DFT results

compound; system; functional; remark; Ru 3d5/2 core-level shift with respect to the substrate line [eV]; initial-state part of BE(Ru 3d5/2) − BE(substrate Ru 3d5/2) [eV]; ΔBE_final(Ru 3d5/2) vs. substrate peak [eV]
bare, unpassivated (110) RuAl; "surface Ru atom (bonded to 6 Al and 4 Ru, and to N of the adsorbate; 0.1 Å above the adsorbate-free surface's top heavy atom; one of 2 alike) beside intact adsorbed N2H4, at a coverage of 1.00/nm²"; r²SCAN ΔSCF on r²SCAN+rVV10 geometries; its lab check passed, but had no case like this; 0.21; 0.30; -0.09